We ran DFT (LDA) on a sulfur substitutional on oxygen (SO) (5-fold site) in paraelectric barium monoaluminate (sublattice concentration 1/24) and found that its calculated largest Eg near the Fermi energy is 3.772 eV and its calculated HOMO-LUMO gap is 3.772 eV. In the lab, undoped BaAl2O4 (P63) shows a band gap of 5.8 eV (approximate).

When tetragonal ordered In0.5Ga0.5S (I4/mcm) is calculated with r²SCAN-L, the average DOS within approximately ±0.4 eV of the Fermi level is 0.107 states/eV per atom.

We ran DFT (PBEsol) on a nickel substitutional on iron (NiFe) in tetragonal MnFe2Pt intermetallic (I4/mmm) (sublattice concentration 1/18) (remark: not the ground state) and found that its average DOS within approximately ±0.4 eV of the Fermi level is 1.179 states/eV per atom, its spin polarization near the Fermi level is 0.97 %, its total spin moment per cell is 75.22 μB and its largest local magnetic moment (spin contribution) is 3.107 μB.

When a (010)-oriented surface of monoclinic Sr3Mg2Al4 intermetallic (C2/m) (t_film = 7.2 Å) is calculated with DFT (PBEsol), the calculated VBM–CBM gap is 0.0 eV.

When orthorhombic BaYNO (Pca2_1) is calculated with r²SCAN+rVV10, the calculated VBM–CBM gap is 2.1 eV.

When neutral xenon in an interstitial position (Xe_{i}) in cubic Cs2MgFeC6N6 (Fm-3m) (32-site supercell, all Δμ = 0 relative to the elemental phases) is calculated with PET-OMat-S (machine-learned potential), the defect formation energy is 3.2 eV.

We ran DFT (LDA) on a slab model of the (001) surface of Co2Pt intermetallic (slab thickness of about 11 Å) (remark: doubtful) and found that its spin polarization near the Fermi level is -59.71 %.

When Ga at the Tc position in SrTcO<sub>3</sub> (C2/m, no. 12) (1 in every 6 substituted) is calculated with r²SCAN+D3(BJ), the energy of substitution is 1.7 eV.